DFT results

With HSE06 on r2SCAN+rVV10 geometries, we obtain for La-doped, O-deficient tetragonal Hf0.25Zr0.75O2 (P42/nmc) with La on 6.25% of cation sites and compensating vacancies on 1.56% of O sites (unstressed, disorder represented by a single Zr23Hf7La2O63 quasirandom cell) (remark: the same calculation in r2SCAN+rVV10 missed its lab check) an energy relative to the polar Pca21 phase of 11.7 meV per formula unit.

With DFT-LDA, we obtain for antipolar o-Hf0.5Zr0.5O2 (Pbca) with 6.25% of cation sites occupied by Ba and 6.25% by W (unstressed, disorder represented by a single Hf14Zr14Ba2W2O64 quasirandom cell) (remark: not checked against measurements) an energy relative to the polar Pca21 phase of -12.4 meV per formula unit.